Simulation summary

FeO (iron(II) oxide) (space group C2/c, no. 15) by r2SCAN+U → shear modulus 63 GPa, Young's modulus 167 GPa [experimental value: FeO (cubic, Fm-3m): shear modulus = 46.8 GPa (single crystal, isotropic average from single-crystal constants, nonstoichiometric wüstite, zero-pressure value of linear fit, GHz ultrasonic interferometry)]
Ta₂Mn₂Mg₂O₉ (space group P-3c1, no. 165) by HSE → computed least direct gap 4.45 eV, computed band gap with spin-orbit coupling 4.18 eV
Gd₆Cs₂N₂Te₇ (space group C2/m, no. 12) by r2SCAN+rVV10 (remark: the magnetic order is undecided) → largest atomic moment 6.91 μB, magnetisation 0.00 T, lead of parallel spins over the best other order -2 meV per magnetic atom
Cd₄HgS₅ (space group R3m, no. 160), Mg at an interstitial site by r2SCAN+rVV10 → change of the cell's net moment with one Mg atom added 0.00 μB
Sn₂Au₅Ba (space group Immm, no. 71) by r²SCAN → volume 23.5 Å³ per atom
Mg2HgSe3 (space group Cc) by r²SCAN → net magnetic moment 0.00 μB per atom
InSiS₃ (space group R-3, no. 148) by HSE → computed least direct gap 2.87 eV
Al₂Fe₃Ge (space group C2/m, no. 12) by r2SCAN+rVV10 → largest atomic moment 2.25 μB, magnetisation 0.00 T, size of the spin polarisation at Fermi level 0.00 %
CdSO₄ (cadmium sulfate) (space group Cmcm, no. 63) by r²SCAN → binding energy of a hydrogen-like donor 130.4 meV, orbital radius of a hydrogen-like donor 7.0 Å, static permittivity that screens a point charge 8.9
Nb4SiTe4 (space group Pbam) by r2SCAN+rVV10 → net magnetic moment 0.00 μB per atom
LiFeO₂ (lithium iron(III) oxide) (space group P4₁2₁2, no. 92) by r2SCAN+U → net magnetic moment 0.00 μB per atom
Li₆Si₂O₇ (lithium pyrosilicate) (space group P-42₁m, no. 113) by r²SCAN → formation energy -2.61 eV per atom
Ba2TiO4 (space group I4/mmm), ion: Cu, by: interstitial, directions: 1 by HSE06 (on a learned potential's structures, which DFT didn't relax again where its forces were small, with any size correction from that potential's own relaxations, and in HSE06's lattice) → migration barrier for interstitial Cu along the easiest path, by HSE06 0.435 eV
Al₃Fe₄Si (space group I4/mmm, no. 139) by r²SCAN → density 5.88 g/cm³, energy above competing phases 73 meV/atom, cohesive energy 4.45 eV/atom, states at Fermi level 0.67 per eV per atom
NbTi₂C (space group C2/m, no. 12) by r²SCAN → net magnetic moment 0.00 μB per atom
MgBaPF (space group P4/nmm, no. 129), gap: HSE06, wavelength: 415, thickness: 500 by r2SCAN with independent particles and HSE06's gap → spread of the onset of absorption between polarisations 0.24 eV, absorption coefficient at 415 nm 0.57 per μm, limiting solar efficiency of a film 500 nm thick 3.3 %, electronic permittivity by independent particles 5.40